First-principles data

hexagonal GaN, Pd(Ga) center, charge 0, spin 3/2, about C3v symmetry, nucleus: N with 4 Ga at 1.94 to 1.95 Å, 4.92 Å from the atom with the most spin, mean of 3 alike
functional: HSE06
smallest-magnitude principal value of the ¹⁴N hyperfine tensor: 0.64 MHz
intermediate-magnitude principal value of the ¹⁴N hyperfine tensor: 0.64 MHz
largest-magnitude principal value of the ¹⁴N hyperfine tensor: 1.46 MHz
core-polarization contribution to the ¹⁴N isotropic hyperfine coupling constant: -0.22 MHz